First-principles data

CdScSbTe (R3m) by DFT (PBEsol) (remark: doubtful) => m_h* (harmonic average over directions) 1.393 m₀
BeZnTeSe (Pmc21) by DFT (PBEsol) => m_h* (harmonic average over directions) 0.367 m₀, Hill-averaged shear modulus G_H 33.81 GPa, E_Hill 85.77 GPa, highest zone-center phonon frequency of the computed cell 479.6 cm-1, E_mix (ref. BeZnTe2 and BeZnSe2, both Pmc21) 37.43 meV per atom, Poisson's ratio (Voigt–Reuss–Hill average) 0.268
LiBaSb (P-6m2) by WC => m_h* (harmonic average over directions) 0.147 m₀
As2OSe2 (P21) by rVV10 => m_h* (harmonic average over directions) 0.159 m₀, Hill-averaged shear modulus G_H 14.12 GPa, E_Hill 35.38 GPa, highest zone-center phonon frequency of the computed cell 666.6 cm-1, Poisson's ratio (Voigt–Reuss–Hill average) 0.253